With transition-state theory on r2SCAN+rVV10, we obtain for H2O adsorbed on a full inhibitor layer of trimethoxy(propyl)silane (bound by Si(nPr)(OMe)3 + H* → SiC5H13O2* + CH4O; 2.5 per nm²) on a-HfO₂ slab with 6.7 surface OH per nm² (slab cell with a surface area of 1.19 nm²) (remark: this method missed its lab check on layers' densities and losses; one patch of a glass that a learned potential made) an Arrhenius activation energy of molecular desorption at 250 °C of 0.61 eV, a log10 of the prefactor of molecular desorption in s⁻¹ at 250 °C of 16.0, a log10 of the first-order rate constant for molecular desorption in s⁻¹ at 150 °C of 8.7, a log10 of the first-order rate constant for molecular desorption in s⁻¹ at 250 °C of 10.1, a log10 of the first-order rate constant for molecular desorption in s⁻¹ at 350 °C of 11.1 and a log10 of the first-order rate constant for molecular desorption in s⁻¹ at 450 °C of 11.7.
With transition-state theory on rev-vdW-DF2//r2SCAN+rVV10, we obtain for WCl5 adsorbed on a full inhibitor layer of acetic acid (bound by AcOH → C2H3O2* + ½ H2; 5.6 per nm²) on clean (100) surface of TiN (slab cell with a surface area of 1.78 nm²) (remark: not checked against measurements; each molecule is taken to wait as the bound ion; the adsorbed precursor is ionized, so this holds only at about one per cell; with estimated vibrations) an Arrhenius activation energy of molecular desorption at 400 °C of 0.95 eV, a log10 of the first-order rate constant for molecular desorption in s⁻¹ at 250 °C of 7.8, a log10 of the first-order rate constant for molecular desorption in s⁻¹ at 400 °C of 9.9 and a log10 of the first-order rate constant for molecular desorption in s⁻¹ at 550 °C of 11.2.
With transition-state theory on HSE06-D3(BJ)//r2SCAN+rVV10, we obtain for MoCl5 adsorbed on a full inhibitor layer of butanoic acid (bound by nPrCOOH + NH2* → C4H7O2* + NH3; 4.3 per nm²) on a-Si₃N₄ slab terminated by NH₂ (4.3 nm⁻²) and NH (4.3 nm⁻²) (slab cell with a surface area of 1.16 nm²) (remark: not checked against measurements; its electronic state is in doubt; one patch of a glass that a learned potential made; the slab has a lower form; with estimated vibrations) an Arrhenius activation energy of molecular desorption at 400 °C of 0.48 eV, a log10 of the first-order rate constant for molecular desorption in s⁻¹ at 250 °C of 11.9 and a log10 of the first-order rate constant for molecular desorption in s⁻¹ at 400 °C of 13.0.
With transition-state theory on rev-vdW-DF2//r2SCAN+rVV10, we obtain for diethyl disulfide adsorbed on amorphous SiO2 with 4.1 OH per nm² (1.45 nm² cell) (remark: not checked against measurements; one patch of a glass that a learned potential made; the slab has a lower form) an Arrhenius activation energy of molecular desorption at 250 °C of 0.89 eV, a log10 of the first-order rate constant for molecular desorption in s⁻¹ at 150 °C of 6.3, a log10 of the first-order rate constant for molecular desorption in s⁻¹ at 250 °C of 8.4, a log10 of the first-order rate constant for molecular desorption in s⁻¹ at 350 °C of 9.7 and a log10 of the first-order rate constant for molecular desorption in s⁻¹ at 450 °C of 10.7.